Density, by material and method

NiNb3S6 (P6322). Calculations give 5.04 g/cm³ with r²SCAN, 5.06 g/cm³ with PBE and 5.13 g/cm³ with r2SCAN+rVV10. Measurements give 5.15 g/cm³ (X-ray).

rock-salt UAs. Calculations give 11.31 g/cm³ with PBEsol. In the lab it is 10.77 g/cm³ (face-centred cubic) and 10.81 g/cm³ (NaCl type).

LiH2PO3 (Pna21). Calculations give 2.03 g/cm³ with r²SCAN. Measurements give 2.02 g/cm³ (single crystal).

AgBr (Fm-3m). Calculations give 7.151 g/cm³ with LDA. Measurements give 6.476 g/cm³ and 6.47 g/cm³ (face centered cubic).

KYMo2O8 (Pbcn). Calculations give 4 g/cm³ with r²SCAN and 4.13 g/cm³ with r2SCAN+rVV10. Measurements give 4.1 g/cm³ (orthorhombic, directly measured).

NaZn3(H2AsO4)(AsO4)2 (C2/c). Calculations give 4.58 g/cm³ with r²SCAN. In the lab it is 4.49 g/cm³ (o'danielite, calculated from X-ray cell).

cubic KNbO3. Calculations give 4.73 g/cm³ with r2SCANh, 4.741 g/cm³ with HSE06, 4.62 g/cm³ with B3LYP, 4.719 g/cm³ with PBEsol, 4.68 g/cm³ with r²SCAN and 4.582 g/cm³ with PBE. Experiment gives 4.634 g/cm³ (cubic perovskite, calculated from crystal structure).

BaCl2·2H2O (P21/c). Calculations give 3.11 g/cm³ with r²SCAN. In the lab it is 3.097 g/cm³ (monoclinic, 297 K), 3090 kg/m³, or 3.09 g/cm³ (293 K), 3.1 g/cm³ (monoclinic, 298 K) and 3.05 g/cm³ (specific gravity).

X2-Er2SiO5 (C2/c). Calculations give 7.08 g/cm³ with r²SCAN. Experiment gives 6.8 g/cm³.

Ca2MnO4 (I4/mmm). Calculations give 4.12 g/cm³ with r²SCAN, 4.14 g/cm³ with r2SCAN+U+rVV10 and 4.11 g/cm³ with r2SCAN+U. Measurements give 4.067 g/cm³ (K2NiF4 type, powder, 298 K, from measured lattice constants, X-ray density).

Lu2MnS4 (Fd-3m). Calculations give 5.47 g/cm³ with r²SCAN, 5.705 g/cm³ with PBEsol and 5.44 g/cm³ with PBE. In the lab it is 5.44 g/cm³ (spinel).

Ce3Si2S8I (C2/c). Calculations give 4.16 g/cm³ with r²SCAN. Experiment gives 4.201 g/cm³ (monoclinic, calculated from X-ray cell).